Calculated properties

formula & symmetry & theory & result \\
\hline
hcp metallic silver & P6$_{3}$/mmc & EAM (force field) & min. optical phonon freq. at Γ (imag. as negative) 64.05 cm^-1 \\
manganese dichloride (MnCl$_{2}$) & C2/m & DFT (PBEsol) & maximum local spin moment 4.301 Bohr magnetons \\